Calculations on CaZrO<sub>3</sub> (calcium zirconium trioxide) [R3c, No. 161] (300 K) with r2SCAN meta-GGA yield a median mean free path of heat-carrying phonons of 44 nm, a v<sub>median</sub> of heat-carrying phonons of 3.8 km/s and a κ-weighted median phonon relaxation time of 11 ps.